With r2SCAN meta-GGA, we obtain for Li2CdGeS4 (Pmn21) a net magnetic moment μ of 0.00 μB per atom.